Calculated properties

AgAuSn (R-3m) was studied in LDA, where its computed bandgap energy equals 0.00 eV.